Simulation summary

According to PET-OMat-S (machine-learned potential), monoclinic Y₃BiTe₂ (100) (C2/m, #12) (12.3-Å-thick slab) has a specific surface energy of 0.3 J/m^2. At the DFT (r2SCAN) level, trigonal Mn₂SnF₆ (112̄0) (P3̄1m, #162) (5.5-Å-thick slab) shows a specific surface energy of 0.3 J/m^2.